First-principles data

InGaZnO4 (space group P2/m), Sb on Ga's site, Ga and Zn ordered in rows, charge +2, atom: Ga with 4 O at 1.86 to 1.95 Å, 3.2 Å from the defect
functional: PBEsol ΔSCF on r²SCAN geometries
remark: such values missed their lab check, which had only other elements
core-level Ga 2p binding-energy shift (relative to the perfect crystal): 0.99 eV